Calculated properties

Formula, Method, Remark, Result
the gas-phase protolysis MgCp2 + HCl → MgCpCl + CpH, transition-state theory with Eckart tunneling on ωB97M-V//ωB97X-D3(BJ), this method missed its lab check on rates; a lower saddle may exist, log10 of the reaction efficiency k/k_coll at 100 °C in the high-pressure limit -6.3; log10 of the reaction efficiency k/k_coll at 200 °C in the high-pressure limit -5.6; log10 of the reaction efficiency k/k_coll at 300 °C in the high-pressure limit -5.1; log10 of the reaction efficiency k/k_coll at 400 °C in the high-pressure limit -4.8
gas-phase oxygen transfer MoCp2 + N2O → MoOCp2 + N2, transition-state theory with Eckart tunneling on ωB97M-V//ωB97X-D3(BJ), "this method missed its lab check on rates; spin-contaminated; needs a change of spin, so may be far slower; another path, which needs no crossing of spins, may set the rate; overstated, as the saddle lies below the reactants; a far lower saddle may exist", base-10 logarithm of the high-pressure-limit probability of reaction per collision on the singlet potential energy surface at 100 °C -0.8; base-10 logarithm of the high-pressure-limit probability of reaction per collision on the singlet potential energy surface at 200 °C -1.6; base-10 logarithm of the high-pressure-limit probability of reaction per collision on the singlet potential energy surface at 300 °C -2.2; base-10 logarithm of the high-pressure-limit probability of reaction per collision on the singlet potential energy surface at 400 °C -2.5